DFT results

An N atom (in C2H6N; bonded to 2 C, and to Si of the surface) of reacted Sn(NMe2)4 (split into C7H21N3Sn (with CH3 from the slab, with no bond to the surface) and C2H6N (on Si)) on α-cristobalite SiO₂(101) surface with 4.9 Si-CH₃ groups per nm² (θ = 0.61 nm⁻²) was studied in HSE06 ΔSCF on r2SCAN+rVV10 geometries (remark: not checked against measurements; other products may be lower), where its core-level N 1s binding-energy shift (relative to N bonded to 2 C and Sn in gaseous Sn(NMe2)4) equals -0.29 eV.